Q: What does DFT-PBEsol give for ZrMn₂V in P4/mmm?
A: The lattice constant a is 2.974 Å, the lattice constant c is 6.090 Å, the density is 7.771 g/cm³, the mean distance to the nearest neighbour is 2.551 Å and the mean distance from Mn to its 13 nearest neighbours is 2.724 Å.

Q: What does DFT (r2SCAN) give for I substituting for Te (site 1 of 2) in Ge4SSeTe2 in R3m (1 in 8)?
A: The lattice constant a is 4.032 Å, the lattice constant c is 43.09 Å, the mean distance from the doped site to its 6 nearest neighbours is 3.163 Å and the change in volume per atom is 0.680 %.